As3O4I [No. 123] | DFT (PBEsol) | lowest optical-branch frequency at the BZ center (negative for an imaginary mode): -172.7 cm^-1